{"compound": "triclinic Ca10N4SeS3", "space_group": "No. 1", "method": "PET-OMAD-S (machine-learned potential)", "bulk modulus [GPa]": 61}
{"compound": "monoclinic VBaI4", "space_group": "No. 10", "method": "BEEF-vdW", "bulk modulus [GPa]": 10}
{"compound": "rhombohedral Mo5Ta3", "space_group": "No. 155", "method": "MACE-MPA-0 (machine-learned potential)", "bulk modulus [GPa]": 186}
{"compound": "CaPt2GeSi", "space_group": "P4/nmm", "method": "PBEsol", "bulk modulus [GPa]": 129}
{"compound": "rhombohedral Mn3V3Sb2", "space_group": "No. 155", "method": "SevenNet-l3i5 (machine-learned potential)", "bulk modulus [GPa]": 118}
{"compound": "rhombohedral In3Ra2BaSi3H3", "space_group": "No. 146", "method": "PBEsol", "bulk modulus [GPa]": 45}
{"compound": "Pt7Ag", "space_group": "Fm-3m", "method": "EAM (force field)", "bulk modulus [GPa]": 273}
{"compound": "Mg3CdHfO6", "space_group": "R3m", "method": "PET-OMat-S (machine-learned potential)", "bulk modulus [GPa]": 115}
{"compound": "tetragonal InCd2NaS4", "space_group": "No. 121", "system": "at the lattice parameters of AgCd2InS4", "method": "PET-MAD-S 1.6+D3(BJ) (machine-learned potential)", "bulk modulus [GPa]": 61}
{"compound": "tetragonal Ag3Ni4Co", "space_group": "No. 99", "method": "PET-OMat-S (machine-learned potential)", "bulk modulus [GPa]": 136}
{"compound": "LiLuH4", "space_group": "I41/a", "method": "PET-MAD-S 1.6 (machine-learned potential)", "bulk modulus [GPa]": 54}
{"compound": "ScTaMoIr", "space_group": "F-43m", "system": "on the lattice of TiTaMoIr", "method": "PET-OMat-S (machine-learned potential)", "bulk modulus [GPa]": 240}
{"compound": "CaRhS3", "space_group": "Cmcm", "method": "SevenNet-l3i5 (machine-learned potential)", "remark": "doubtful: it relaxed to a cell whose proportions differ from the given one's by over 8%", "bulk modulus [GPa]": 75}
{"compound": "orthorhombic Ir2BC3", "space_group": "No. 42", "method": "PBEsol", "remark": "doubtful", "bulk modulus [GPa]": 318}
{"compound": "tetragonal CdK2GeO4", "space_group": "No. 82", "method": "r2SCAN", "bulk modulus [GPa]": 53}
{"compound": "rhombohedral ZnHg3Se2Te2", "space_group": "No. 160", "method": "PET-OMat-S (machine-learned potential)", "bulk modulus [GPa]": 38}
{"compound": "orthorhombic Cd2SnGeBi4", "space_group": "No. 40", "method": "MACE-MPA-0 (machine-learned potential)", "bulk modulus [GPa]": 31}
{"compound": "monoclinic HgPbSrO2Cl2", "space_group": "No. 8", "system": "at the lattice parameters of BaPbHgO2Cl2", "method": "PBEsol", "bulk modulus [GPa]": 27}
{"compound": "tetragonal CoLaSiP", "space_group": "No. 129", "system": "at the lattice parameters of LaIrSiP", "method": "PET-OMat-S (machine-learned potential)", "bulk modulus [GPa]": 68}
{"compound": "trigonal Sn4CuAuPd2", "space_group": "No. 164", "system": "at the lattice parameters of Co2AuCuSn4", "method": "PBEsol", "bulk modulus [GPa]": 176}
{"compound": "rhombohedral Zn4CdTe5", "space_group": "No. 166", "method": "PET-OMAD-S (machine-learned potential)", "bulk modulus [GPa]": 56}
{"compound": "Sr3GeO5", "space_group": "P-43m", "method": "PBEsol", "bulk modulus [GPa]": 90}
{"compound": "tetragonal CoRu2Mn", "space_group": "No. 139", "method": "SevenNet-l3i5 (machine-learned potential)", "remark": "not the ground state", "bulk modulus [GPa]": 227}
{"compound": "trigonal Pb3STe2", "space_group": "No. 164", "method": "PET-OMat-S (machine-learned potential)", "bulk modulus [GPa]": 40}